Formula; Space group; System; Functional; Remark; Substitution energy [eV]
Rh7Pt; Fm-3m; palladium substituting for platinum (Pd_Pt), 1 in every 4 substituted; PET-OMat-S (machine-learned potential); -; 0.41
Pd6SnBi2; Cm; germanium substituting for tin (Ge_Sn), 1 in every 4 substituted; r2SCAN meta-GGA; -; 0.72
CsLiCdTe2; I-4m2; rubidium substituting for cesium (Rb_Cs), 1 in every 9 substituted; r2SCAN meta-GGA; -; 0.20
La2BiO2; I4/mmm; beryllium substituting for bismuth (Be_Bi), 1 in every 5 substituted; OFR2; doubtful: it includes the strain energy of another functional's geometry; 3.04